Calculated properties

## TaMoN2 in P-6m2
PET-OMat-S (machine-learned potential) results
bulk modulus: 354 GPa